First-principles data

formula & symmetry & system & theory & Ar LVM energy (lowest of 3 modes, fixed host) [meV] & ħω_2 of Ar in the frozen host (ω$_{1}$ ≤ ω$_{2}$ ≤ ω$_{3}$) [meV] & highest of the three localised-mode energies of argon (frozen host) [meV] \\
\hline
TiSi$_{2}$ & Cmcm & Ar interstitial, argon in its most stable position, adjacent to 2 Ti and 7 Si, with off-site displacement of host Si & DFT (r2SCAN) & 26 & 31 & 47 \\
WN & Pm$\bar{3}$m & Ar bound to the W vacancy, Ar adjacent to 3 W and 7 N, with off-site displacement of host N & DFT (r2SCAN) & 26 & 26 & 46 \\
TaN & P$\bar{6}$2m & Ar bound to the N vacancy, Ar with 5 Ta and 4 N neighbors & DFT (r2SCAN) & 32 & 38 & 46 \\